With DFT (LDA), we obtain for Ti3Cu2Ga (P4/mmm, tetragonal) a near-Fermi-level density of states (DOS, window half-width ≈ 0.2 eV) of 1.009 states/eV per atom. With r2SCAN+SOC, we obtain for HfZr3Nb(010) surface (P-1, triclinic) (21.0 Å film) a near-Fermi-level density of states (DOS, window half-width ≈ 0.2 eV) of 1.210 states/eV per atom. Calculations on CsCo2P2(100) surface (I4/mmm, tetragonal) (5.5 Å film) with DFT (PBEsol) (remark: doubtful) yield a near-Fermi-level density of states (DOS, window half-width ≈ 0.2 eV) of 0.909 states/eV per atom. With DFT (r2SCAN), we obtain for Ir2AuZn3(110) surface (P4/mmm, tetragonal) (6.5 Å film) a near-Fermi-level density of states (DOS, window half-width ≈ 0.2 eV) of 0.517 states/eV per atom. Calculations on a 2D sheet of HfVS2Se2 (Pm, monoclinic) (2 layers) with HSE06+D3(BJ) (remark: doubtful: the cells may be in different spin or electronic states, so their differences needn't come from the stated change) yield a near-Fermi-level density of states (DOS, window half-width ≈ 0.2 eV) of 0.148 states/eV per atom, a spin polarization near the Fermi level of 41.68 % and a maximum spin magnetic moment on a single atom of 1.450 μ_B. With hybrid DFT (HSE06), we obtain for the (100) surface of BaMgAg2In (I-4m2) (6.8 Å film) (remark: doubtful) a near-Fermi-level density of states (DOS, window half-width ≈ 0.2 eV) of 0.360 states/eV per atom. Calculations on a film with its surfaces parallel to the (001) planes of ordered Mg2In2.5Ga0.5 (about 14 Å thick (on the ordered crystal's own axes)) with hybrid DFT (HSE06) (remark: doubtful) yield a near-Fermi-level density of states (DOS, window half-width ≈ 0.2 eV) of 0.319 states/eV per atom. Calculations on NiV2Se4 (C2/m, monoclinic) with DFT (PBEsol) yield a near-Fermi-level density of states (DOS, window half-width ≈ 0.2 eV) of 0.784 states/eV per atom. Calculations on a 2D sheet of V2MoTe6 (C2/m, monoclinic) (2 layers) with r2SCAN+rVV10 (remark: doubtful) yield a near-Fermi-level density of states (DOS, window half-width ≈ 0.2 eV) of 0.314 states/eV per atom. Calculations on Mn3Co7(101) surface (P4/mmm, tetragonal) (7.2 Å film) with DFT (PBEsol) (remark: not the ground state; doubtful) yield a near-Fermi-level density of states (DOS, window half-width ≈ 0.2 eV) of 1.347 states/eV per atom, a spin polarization near the Fermi level of -19.87 % and a maximum spin magnetic moment on a single atom of 3.185 μ_B. With DFT (PBEsol), we obtain for Ni3AgSn3(010) surface (Cm, monoclinic) (6.1 Å film) a near-Fermi-level density of states (DOS, window half-width ≈ 0.2 eV) of 0.568 states/eV per atom. Calculations on Ru3Co2Ni(11-20) surface (P3m1, trigonal) (6.6 Å film) with DFT (r2SCAN) yield a near-Fermi-level density of states (DOS, window half-width ≈ 0.2 eV) of 0.994 states/eV per atom, a spin polarization near the Fermi level of -21.64 % and a maximum spin magnetic moment on a single atom of 2.153 μ_B. Calculations on MoPt(101) surface (P4/mmm, tetragonal) (9.0 Å film) with LDA (VWN) yield a near-Fermi-level density of states (DOS, window half-width ≈ 0.2 eV) of 1.010 states/eV per atom. With hybrid DFT (HSE06), we obtain for LaPtBN(100) surface (P4/nmm, tetragonal) (9.5 Å film) (remark: doubtful) a near-Fermi-level density of states (DOS, window half-width ≈ 0.2 eV) of 0.331 states/eV per atom. Calculations on Y2ZrAs3(001) surface (I4/mmm, tetragonal) (16.8 Å film) with hybrid DFT (HSE06) yield a near-Fermi-level density of states (DOS, window half-width ≈ 0.2 eV) of 0.275 states/eV per atom. Calculations on TaNbC(11-20) surface (P3m1, trigonal) (6.2 Å film) with DFT (r2SCAN) yield a near-Fermi-level density of states (DOS, window half-width ≈ 0.2 eV) of 0.852 states/eV per atom. With DFT (r2SCAN), we obtain for the (110) surface of AuCu2 (I4/mmm) (10.8 Å film) a near-Fermi-level density of states (DOS, window half-width ≈ 0.2 eV) of 0.316 states/eV per atom. Calculations on NbNiSn(110) surface (F-43m, cubic) (12.6 Å film) with hybrid DFT (HSE06) yield a near-Fermi-level density of states (DOS, window half-width ≈ 0.2 eV) of 0.387 states/eV per atom. Calculations on Co3PtPd(11-20) surface (R3m, rhombohedral) (7.9 Å film) with optPBE-vdW yield a near-Fermi-level density of states (DOS, window half-width ≈ 0.2 eV) of 1.107 states/eV per atom, a spin polarization near the Fermi level of -69.04 % and a maximum spin magnetic moment on a single atom of 2.002 μ_B. With DFT (PBEsol), we obtain for the (10-10) surface of Ta2Fe3Ga (P63/mmc) (4.2 Å film) a near-Fermi-level density of states (DOS, window half-width ≈ 0.2 eV) of 1.332 states/eV per atom, a spin polarization near the Fermi level of -16.52 % and a maximum spin magnetic moment on a single atom of 2.171 μ_B. With r2SCAN+D4, we obtain for BaCu2Al (Pmmn, orthorhombic) a near-Fermi-level density of states (DOS, window half-width ≈ 0.2 eV) of 0.529 states/eV per atom. Calculations on InCrO2 (R-3m, rhombohedral) with DFT (r2SCAN) (remark: doubtful) yield a near-Fermi-level density of states (DOS, window half-width ≈ 0.2 eV) of 0.017 states/eV per atom. Calculations on MgHfPt2Bi2(110) surface (I-42d, tetragonal) (9.1 Å film) with DFT (PBEsol) yield a near-Fermi-level density of states (DOS, window half-width ≈ 0.2 eV) of 0.264 states/eV per atom. Calculations on Ni5Ga2Si(100) surface (I4/mmm, tetragonal) (7.3 Å film) with DFT (PBEsol) yield a near-Fermi-level density of states (DOS, window half-width ≈ 0.2 eV) of 0.731 states/eV per atom. Calculations on the (001) surface of VIr2 (I41/amd) (17.3 Å film) with DFT (LDA) yield a near-Fermi-level density of states (DOS, window half-width ≈ 0.2 eV) of 1.110 states/eV per atom and a maximum spin magnetic moment on a single atom of 0.000 μ_B. Calculations on the (110) surface of Sc2AsSb (P4/mmm) (14.0 Å film) with rMS-RPBEl yield a near-Fermi-level density of states (DOS, window half-width ≈ 0.2 eV) of 0.099 states/eV per atom. With HISS, we obtain for Pt2Ni3Al5(110) surface (P4/mmm, tetragonal) (4.2 Å film) a near-Fermi-level density of states (DOS, window half-width ≈ 0.2 eV) of 0.472 states/eV per atom. Calculations on NbSiSe (P4/nmm, tetragonal) with rVV10 yield a near-Fermi-level density of states (DOS, window half-width ≈ 0.2 eV) of 0.454 states/eV per atom, a VRH shear modulus G of 35.56 GPa, a Young's modulus E in the Hill approximation of 89.94 GPa, a second-order elastic constant C11 of 213.1 GPa, a second-order elastic constant C12 of 53.13 GPa and a second-order elastic constant C13 of 27.25 GPa. Calculations on a (11-20) film of IrB (about 14 Å thick) with DFT (PBEsol) yield a near-Fermi-level density of states (DOS, window half-width ≈ 0.2 eV) of 0.439 states/eV per atom. Calculations on SrNi2Ga2(100) surface (P4/nmm, tetragonal) (4.2 Å film) with hybrid DFT (HSE06) (remark: doubtful) yield a near-Fermi-level density of states (DOS, window half-width ≈ 0.2 eV) of 0.325 states/eV per atom. With hybrid DFT (HSE06), we obtain for Mn5Ir(10-10) surface (P-62m, hexagonal) (11.3 Å film) a near-Fermi-level density of states (DOS, window half-width ≈ 0.2 eV) of 0.650 states/eV per atom. With optB88-vdW, we obtain for Au2Zn2In (I4/mmm, tetragonal) a near-Fermi-level density of states (DOS, window half-width ≈ 0.2 eV) of 0.331 states/eV per atom.